Computed values

When HfZrO (P3m1) (strained +1.2% in shear between [0001] and [1-100]) is calculated with r²SCAN, the room-temperature resistivity is 23.6 micro-ohm cm. When TiWP (Pmmn) is calculated with r²SCAN (remark: doubtful: it includes the strain energy of another functional's geometry), the formation enthalpy is -0.64 eV per atom. When SrPdAuSi2 (I-4m2) (+2.4% uniaxial strain along [110]) is calculated with GGA-PBEsol, the mean atomic volume is 18.8 Å³ per atom. We ran r²SCAN on TaZrN<sub>2</sub> (P-62m) (using the TaNbN<sub>2</sub> cell parameters) and found that its average nearest-neighbor distance ⟨d<sub>NN</sub>⟩ is 2.219 angstrom and its mean Zr-site bond distance (CN = 6) is 2.234 angstrom. We ran PET-OMat-S (machine-learned potential) on GeSnSeTe (R-3m) and found that its G<sub>H</sub> is 27.06 GPa, its E<sub>Hill</sub> is 67.72 GPa, its stiffness matrix element C11 is 78.28 GPa, its stiffness matrix element C12 is 21.49 GPa, its stiffness matrix element C13 is 34.90 GPa and its stiffness matrix element C33 is 69.76 GPa. We ran GFN1-xTB (tight binding) on Si<sub>2</sub>SnGe (Cc) (+2% [001] uniaxial strain) and found that its mean atomic volume is 24.8 Å³ per atom. We ran GAM on ZnCrF6 (R-3) and found that its largest atomic spin magnetic moment is 2.162 μB. When Hf3ZrN4 (P4/mmm) is calculated with SCAN, the N(E) within ~0.2 eV of E<sub>F</sub> is 0.286 states/eV per atom. We ran mBEEF on TaSi<sub>3</sub>Ge<sub>4</sub> (R3m) and found that its theoretical E<sub>g</sub> is 0.00 eV. We ran GW (G0W0@r²SCAN) on Cs<sub>5</sub>AgI<sub>4</sub> (I4/mmm) and found that its theoretical E<sub>g</sub> is 3.77 eV. When Nb<sub>2</sub>Pt<sub>3</sub> (I4/mmm) is calculated with GGA-PBEsol, the formation enthalpy is -0.64 eV per atom. We ran BEEF-vdW on RbTcF<sub>6</sub> (Fm-3m) (+3% biaxial strain parallel to (110), zero out-of-plane strain) (remark: doubtful: the average over energy may be far from the value at the Fermi level itself, and can even change the other way) and found that its N(E) within ~0.2 eV of E<sub>F</sub> is 2.082 states/eV per atom. When CaSiAs<sub>2</sub> (I-42d) is calculated with DFT-LDA, the harmonic average of the effective mass of holes over crystal directions is 0.249 m_e. We ran HISS on La<sub>6</sub>Al<sub>2</sub>O (Fm-3m) (uniaxially strained by +1.5% along [110], zero transverse strain) (remark: without LO-TO splitting) and found that its highest Γ-point phonon frequency is 305 cm-1. We ran MS-B86bl on CaIr<sub>2</sub>O<sub>6</sub> (P-31m) (remark: doubtful) and found that its formation enthalpy is -1.07 eV per atom. We ran r²SCAN on Ba3CaSe4 (Cmmm) and found that its lowest zone-center optical phonon frequency (negative if imaginary) is 56.23 cm-1, its κ<sub>l</sub>,avg (300 K) is 3.009 W m⁻¹ K⁻¹ and its mean κ<sub>lat</sub> of the monoisotopic crystal at T = 300 K is 3.039 W m⁻¹ K⁻¹. When Be<sub>3</sub>ZnSe<sub>4</sub> (P-43m) (pressure: 10 GPa) is calculated with GGA-PBEsol, the mean atomic volume is 16.3 Å³ per atom. When MgZn<sub>2</sub>Se<sub>3</sub> (Cm) is calculated with GGA-PBEsol, the formation enthalpy is -0.84 eV per atom. We ran RPA@r²SCAN on Ti<sub>4</sub>Si<sub>3</sub>C (Pm-3m) and found that its formation enthalpy is -0.18 eV per atom. When Al<sub>4</sub>N<sub>3</sub>As (Pmm2) is calculated with HSE12s, the N(E) within ~0.2 eV of E<sub>F</sub> is 0.093 states/eV per atom. We ran MACE-MPA-0 (machine-learned potential) on Tl2VF6 (Fm-3m) (+0.8% uniaxial strain along [111]) and found that its energy difference ΔE with respect to the unstrained lattice is 0.061 meV/atom and its σ<sub>uniaxial</sub> (tensile > 0) is 0.116 GPa. When GaSiO<sub>3</sub> (P-31m) (strained +2.25% in shear between [0001] and [11-20]) is calculated with r²SCAN (remark: without LO-TO splitting), the highest Γ-point phonon frequency is 830 cm-1. We ran vdW-DF2 on W<sub>2</sub>CSi (Imm2) and found that its mean atomic volume is 13.8 Å³ per atom. When CdNSe<sub>3</sub> (R-3) is calculated with mBEEF, the theoretical E<sub>g</sub> is 0.00 eV. We ran r²SCAN on monoclinic RbK2NaBr4 (P2/m) and found that its lattice constant a is 8.005 angstrom, its b lattice parameter is 4.628 angstrom, its c is 8.055 angstrom, its density is 2.985 g/cm³, its average nearest-neighbor distance ⟨d<sub>NN</sub>⟩ is 3.215 angstrom and its β (conventional cell) is 109.3 °. We ran GGA-PBEsol on magnesium cyanamide (MgCN<sub>2</sub>) (R-3m) and found that its mean atomic volume is 10.9 Å³ per atom. We ran r²SCAN on PbSn<sub>4</sub>Se<sub>5</sub> (R-3m) and found that its density is 6.458 g/cm³, its average nearest-neighbor distance ⟨d<sub>NN</sub>⟩ is 3.017 angstrom, its lattice constant a is 4.277 angstrom, its c is 52.42 angstrom and its mean Se-site bond distance (CN = 6) is 3.025 angstrom. When AlGa (R-3m) (using the MgGa cell parameters) is calculated with r²SCAN, the basal-plane resistivity scaling figure of merit (ρ<sub>0λ</sub>) is 6.542 10⁻¹⁶ Ω m². When Ga<sub>3</sub>AlAs<sub>2</sub>Sb<sub>2</sub> (Pmm2) ((100) biaxial strain, ε = +0.8%) is calculated with HSE, the mean atomic volume is 26.2 Å³ per atom. We ran HSEsol on In4NAs3 (P3m1) (on the lattice of In4NP3) and found that its theoretical E<sub>g</sub> is 0.00 eV. We ran PET-MAD-S 1.6+D3(BJ) (machine-learned potential) on AuPS<sub>2</sub> (Pm) and found that its mean atomic volume is 22.1 Å³ per atom. When RbBrCl<sub>2</sub> (R-3m) is calculated with GGA-PBEsol, the lattice constant a is 5.954 angstrom, the c is 11.59 angstrom, the density is 3.307 g/cm³ and the average nearest-neighbor distance ⟨d<sub>NN</sub>⟩ is 2.643 angstrom.